{"compound": "Ni2GaAl", "space_group": "P4/mmm, tetragonal", "method": "r2SCAN", "remark": "doubtful: two programs disagree under PBEsol", "c [Å]": 5.659}
{"compound": "Sc6CoPtCu4", "space_group": "C2/m, monoclinic", "method": "PBEsol", "mass per unit volume [g/cm^3]": 6.584, "avg. NN distance r_NN [Å]": 2.734, "lattice constant a [Å]": 9.063, "cell length b [Å]": 6.381, "c [Å]": 7.152, "β (conventional cell) [°]": 108.4}
{"compound": "TaRuRhAl", "space_group": "I-4m2, tetragonal", "method": "PBEsol", "density of states N(E) averaged over approximately E_F ± 0.2 eV [states/eV per atom]": 0.329, "average band velocity magnitude at E_F [10⁵ m/s]": 5.664, "G_Hill [GPa]": 101.8, "isotropic Young's modulus in the Voigt–Reuss–Hill (VRH) scheme [GPa]": 268.4, "C11 [GPa]": 348.5, "C12 [GPa]": 189.6}
{"compound": "CaAg3Si", "space_group": "I4mm, tetragonal", "method": "LDA", "density of states N(E) averaged over approximately E_F ± 0.2 eV [states/eV per atom]": 0.452}
{"compound": "Cs2SrPb2Se4", "space_group": "C2/m, monoclinic", "method": "r²SCAN0", "calculated minimum direct band gap [eV]": 2.551}
{"compound": "InGeTe", "space_group": "R-3m, rhombohedral", "method": "rVV10", "V/N [A^3/atom]": 32.7}
{"compound": "RhPtAl2", "space_group": "P4/mmm", "method": "MACE-MPA-0 (machine-learned potential)", "G_Hill [GPa]": 72.11, "isotropic Young's modulus in the Voigt–Reuss–Hill (VRH) scheme [GPa]": 193.2, "C11 [GPa]": 294.0, "C12 [GPa]": 135.0, "C13 [GPa]": 175.3, "C33 [GPa]": 252.1}
{"compound": "CuAgBi", "space_group": "P63mc, hexagonal", "system": "on the lattice of CuInBi", "method": "r2SCAN", "remark": "without LO-TO splitting", "maximum zone-center phonon frequency (no LO-TO splitting) [cm⁻¹]": 181}
{"compound": "V6Mo3MnCr2", "space_group": "Cmmm", "system": "-1.2% uniaxial strain along [010]", "method": "r2SCAN", "V/N [A^3/atom]": 13.1}
{"compound": "K2ZnGeCl6", "space_group": "R3, rhombohedral", "system": "+1.5% biaxial strain in the (10-10) plane", "method": "PBEsol", "remark": "without LO-TO splitting", "maximum zone-center phonon frequency (no LO-TO splitting) [cm⁻¹]": 346}
{"compound": "B3P2Sb", "space_group": "P3m1, trigonal", "system": "-1% biaxial strain in the (0001) plane", "method": "TASK", "calculated bandgap energy [eV]": 0.36}
{"compound": "La2Cu4Zn3Hg", "space_group": "C222, orthorhombic", "method": "r2SCAN", "polycrystalline shear wave velocity [km/s]": 1.328, "elastic Debye temperature θ_D [K]": 168.6}
{"compound": "NaCsTe", "space_group": "F-43m, cubic", "method": "PBEsol", "remark": "without LO-TO splitting", "maximum zone-center phonon frequency (no LO-TO splitting) [cm⁻¹]": 94}
{"compound": "Ni3InSn2", "space_group": "P6/mmm, hexagonal", "system": "-1.5% biaxial strain in the (0001) plane", "method": "PBEsol", "V/N [A^3/atom]": 16.4}
{"compound": "VGaRu2", "space_group": "P4/mmm, tetragonal", "method": "HSE06", "bulk modulus K [GPa]": 268}
{"compound": "GeIBr2", "space_group": "C2/m, monoclinic", "system": "at 4 GPa", "method": "RS-DDH", "calculated minimum direct band gap [eV]": 3.611}
{"compound": "RbHS (rubidium hydrogen sulfide)", "space_group": "P21/m, monoclinic", "method": "RS-DDH", "calculated bandgap energy [eV]": 5.82}
{"compound": "Mn5Hg2S6Se", "space_group": "Imm2", "method": "PET-OMat-S (machine-learned potential)", "remark": "not the ground state; without LO-TO splitting", "maximum zone-center phonon frequency (no LO-TO splitting) [cm⁻¹]": 280}
{"compound": "Co4NbV3", "space_group": "I4/mmm", "method": "RPA@r²SCAN", "CoV–CoNb mixing energy (P4/mmm endmembers as reference) [meV/atom]": 20.49}
{"compound": "TlAl3P4", "space_group": "P3m1, trigonal", "method": "PET-OMat-S (machine-learned potential)", "remark": "without LO-TO splitting", "maximum zone-center phonon frequency (no LO-TO splitting) [cm⁻¹]": 443}
{"compound": "Ga3As2Sb", "space_group": "Cmc21", "method": "HSE03", "calculated bandgap energy [eV]": 0.68}
{"compound": "AgIn2SbS2", "space_group": "I-4m2", "method": "PBEsol", "calculated bandgap energy [eV]": 0.00}
{"compound": "NaNbS3", "space_group": "R-3, rhombohedral", "method": "PBEsol", "remark": "without LO-TO splitting", "maximum zone-center phonon frequency (no LO-TO splitting) [cm⁻¹]": 402}
{"compound": "YPdZnSi2", "space_group": "I-4m2, tetragonal", "method": "PBEsol", "minimum optical phonon frequency ω_min at the Γ point (imaginary modes negative) [cm⁻¹]": 114.6, "phonon-limited basal-plane resistivity at 300 K [μΩ-cm]": 11.37, "300 K lattice-scattering resistivity along c [μΩ-cm]": 13.35, "electron-phonon coupling constant λ": 0.189, "mean free path l_e of conduction electrons at 300 K [nm]": 17.66}